r2SCAN gives B2 LaMg (Pm-3m) (r2SCAN structure) a ρ₀ × λ, isotropic constant electron mean free path of 16.0 ×10⁻¹⁶ Ω m².
HSE06 predicts that ZrNi2Si2 (I4/mmm) (r2SCAN structure) has an a-axis ρ₀λ figure of merit in the constant-mean-free-path approximation of 11.9 ×10⁻¹⁶ Ω m², a resistivity–mean free path product for transport along c, constant-λ approximation of 7.23 ×10⁻¹⁶ Ω m² and a ρλ (constant λ, from direction-averaged σ) of 9.79 ×10⁻¹⁶ Ω m².